DFT results

Bi3SbAs4Se4 (space group Cm)
functional: r2SCAN0
remark: doubtful: it includes the strain energy of another functional's geometry
energy of mixing from BiAsSe and SbAsSe in the C2/m structure: 1.485 meV/atom